{"formula": "tetragonal SmCo2Ge2", "sg": "#139", "xc": "GGA-PBE", "ΔE_f [eV atom⁻¹]": -0.60}
{"formula": "orthorhombic K2CdCl4", "sg": "#65", "xc": "r2SCAN+rVV10", "magnetic moment [μ_B/atom]": 0.00}